Calculated properties

Compound; Space group; System; Method; Result
4H-SiC; P63mc; Be on Si's site next to vanadium (V, which isn't a vacancy) on Si's site, 4H polytype, charge 0, spin 1/2, on the hexagonal site of Si and the quasi-cubic site of Si, about C1 symmetry, nucleus: Si with 4 C at 1.86 to 1.90 Å, 1.86 Å from the atom with the most spin, the highest in isotropic coupling's size of 3 such; DD-PBE0 on HSE06 geometries; net spin on the atom (in its Voronoi cell) 0.008 electrons
h-BN; P63/mmc; Si on B's site next to a vacancy of B, at the measured lattice, charge -2; r²SCAN; "Bader charge of B (one atom 3.6 Å from the defect's centre) 2.20 e; Bader charge of N (one atom 3.6 Å from the defect's centre) -2.20 e; Bader charge of B (one atom 3.8 Å from the defect's centre) 2.22 e; Bader charge of B (one atom 3.9 Å from the defect's centre) 2.24 e; Bader charge of N (one atom 4.6 Å from the defect's centre) -2.20 e; Bader charge of N (one atom 5.1 Å from the defect's centre) -2.20 e"